Calculated properties

Calculations on Cu2MgSiTe3S (No. 8) with r2SCAN+rVV10 yield a rigidity modulus of 24.2 GPa, a Young's modulus of 64.1 GPa, a Poisson coefficient of 0.32, a calculated density of 4.96 g/cc, a bulk modulus of elasticity of 60.1 GPa and a universal anisotropy index A^U of 0.82.
With r2SCAN+U, we obtain for Ba3CeMn2O9 (P-3m1) a magnetic moment of 0.00 μ_B/atom.
With r2SCAN, we obtain for intermetallic Pd12Pt6Sn (No. 148) a mean Bader charge on palladium atoms of 0.00 e, a mean Bader charge on platinum atoms of -0.16 e and a mean Bader charge on tin atoms of 0.96 e.
With r2SCAN, we obtain for Zr3Fe2Co (Cmmm) a volume of 16.4 Å³/atom.
With r2SCAN+U, we obtain for CuFeP2O7 (No. 1) a m_e* (DOS) of 9.8 m0, an effective density of states in the conduction band at 300 K of 7.8e+20 per cm³, a ΔE to next CB (same spin) of 2.61 eV, a m_h of 21 m0, a hole density-of-states effective mass of 18 m0 and an effective density of states for holes at T = 300 K of 1.9e+21 per cm³.
With r2SCAN+rVV10, we obtain for calcium bismuth sulfide (CaBi2S4) (No. 63) an effective hole mass along the crystallographic c axis of 0.32 m0, an effective mass of holes in the a direction of 1.4 m0 and a b-axis hole effective mass of 1.6 m0.
Calculations on Tm2SiI2 (No. 166) with r2SCAN+rVV10 yield an effective mass of conduction electrons within the a–b plane of 0.21 m0 and an electron m* (∥ c) of 6.8 m0.
Calculations on potassium tantalum molybdenum oxide (KTaMoO6) (No. 143) with r2SCAN shifted to the HSE06 gap yield a photon energy at which the direct absorption coefficient reaches 1 μm⁻¹ of 4.66 eV, a computed E_onset − E_g of 0.00 eV, a photon energy at which the direct absorption coefficient reaches 10 μm⁻¹ of 4.72 eV, a 589 nm absorption coefficient due to k-conserving transitions of 0.00 per μm and an ideal PCE at 0.5 μm absorber thickness (direct transitions only) of 0.0 %.
With r2SCAN+rVV10, we obtain for C10H10N4O2 (C2/c) a ΔE_hull of 230 meV/atom, a cohesion energy of 4.98 eV per atom and a calculated density of 1.58 g/cc.
Calculations on CuAl5 (P4/mmm) with r2SCAN yield a distance between the nearest copper and aluminum atoms of 2.59 Å and a nearest-neighbour Al–Al distance of 2.81 Å.
With r2SCAN, we obtain for pentacopper silicide (No. 38) a lightness in the CIE L*a*b* color space of 86, an a* of 0.00, a b* of 5 and a C* (CIELAB color) of 5.
Calculations on barium samarium telluride (BaSm2Te4) (No. 62) with r2SCAN+rVV10 yield a conduction-band effective mass along b of 0.25 m0, an electron m* (∥ c) of 0.61 m0 and an effective mass of electrons along the crystallographic a axis of 1.1 m0.
Calculations on cerium titanium fluoride (CeTiF6) (No. 71) with r2SCAN+U yield a magnetic moment of 0.25 μ_B/atom.
Calculations on Ba2Pd4AuBi3 (P-4m2) with r2SCAN+rVV10 yield a 6s-projected electron count per Bi site in the occupied bands of 1.8, a Bi 6s-band center vs. E_F (occupied states) of -11.20 eV, a 6p-projected electron count per Bi site in the occupied bands of 3.7 and a Bi 6p-band center vs. E_F (occupied states) of -2.86 eV.
With r2SCAN, we obtain for intermetallic HfNbMn4 (No. 216) a largest local spin moment inside an integration sphere of 3.13 μ_B and an energy difference E_non-AM − E_AM between the most stable non-altermagnetic and altermagnetic orders of -15 meV per magnetic atom.
With r2SCAN, we obtain for intermetallic Sr2Au3Zn4Al (No. 115) a mean Bader atomic volume of strontium of 18.9 Å³, a mean Bader atomic volume of gold of 28.3 Å³, a mean Bader atomic volume of zinc of 17.5 Å³ and a mean Bader atomic volume of aluminum of 16.2 Å³.